| formula | symmetry | system | theory | remark | computed gap between the highest occupied and lowest unoccupied levels [eV] |
|---|---|---|---|---|---|
| Ga<sub>2</sub>Se<sub>2</sub>Te | I4<sub>1</sub>md | Bi on the Te site, 1 in 6 | SCAN+rVV10 | - | 0.683 |
| zinc-blende GaSb | F-43m | Ta substituting for Ga, 12.5% Ta | TPSS | doubtful: the moment doesn't fit the electron count, so bands are partly filled on this k-mesh | 0.000 |